Computed values

- In2Ga2SSe3 (Pm), under biaxial strain of -2% in the (001) plane: r2SCAN+D3(BJ) longest distance from S to its first shell of neighbours 2.545 Å, strain normal to the (001) plane 1.250 %
- La2O (P4/mmm): hybrid DFT (HSE06) density of states within about 0.2 eV of the Fermi level 0.757 states/eV per atom, mean Fermi velocity 5.129 10⁵ m/s
- Al2O3 (R3m): PET-OMat-S (machine-learned potential) mean lattice thermal conductivity at 300 K 14.65 W/(m K), lattice thermal conductivity across the c axis at 300 K 14.30 W/(m K), lattice thermal conductivity along the c axis at 300 K 15.35 W/(m K), mean lattice thermal conductivity at 300 K with a single isotope of each element 14.67 W/(m K); vs lab value: Al2O3 (alumina): thermal conductivity 35 W/(m K); Al2O3 (corundum, R-3c): thermal conductivity 0.3 W/(cm K) (in the basal plane, 298 K); Al2O3 (α (sapphire), R-3c): thermal conductivity 35 W/(m K) (single crystal, along c)
- A15 Ta3Ge: SevenNet-l3i5 (machine-learned potential) (remark: without LO-TO splitting) highest zone-center phonon frequency 198 cm-1
- In2Ga2BAs5 (I-4m2), +4.5% [110] uniaxial strain: DFT (PBEsol) energy relative to the unstrained cell 9.764 meV/atom, uniaxial stress, positive in tension 3.231 GPa
- BaSrZn2Ge2 (P-3m1): DFT (r2SCAN) (remark: doubtful) phonon-limited resistivity at 300 K 85.6 μΩ cm
- Cs2Sr2BiAs (P4mm): WC theoretical band gap 0.82 eV
- TiCoSi (P4/nmm), under 5 GPa pressure: r2SCAN+rVV10 volume 12.7 Å³/atom
- SnO2 (Pnma): DFT (r2SCAN) lowest optical phonon at the zone centre (negative if imaginary) 89.26 cm⁻¹
- HfSn2SiO8 (Cmm2): DFT (r2SCAN) hole mass (harmonic mean over directions) 1.685 m_e, shear modulus (Hill average) 120.9 GPa, Young's modulus (Hill average) 309.8 GPa, Poisson's ratio (Hill average) 0.281, longitudinal speed of sound in a polycrystal 7.441 km/s
- ScYTa2O8 (P2): MACE-MPA-0+D3(BJ) (machine-learned potential) (remark: without LO-TO splitting) highest zone-center phonon frequency 805 cm-1
- SbNbO4 (Cmc21): DFT (PBEsol) highest zone-centre vibration of the computed cell 873.1 cm⁻¹
- B3N2As (R32): rev-vdW-DF2 theoretical band gap 1.02 eV
- La3Zn2Si (P4/mmm): SevenNet-l3i5 (machine-learned potential) lowest optical phonon at the zone centre (negative if imaginary) 54.28 cm⁻¹
- PdCuGa4 (P4/mmm): hybrid DFT (HSE06) density of states within about 0.2 eV of the Fermi level 0.271 states/eV per atom
- Al2GeS (I-42d): SG4 (remark: without LO-TO splitting) highest zone-center phonon frequency 389 cm-1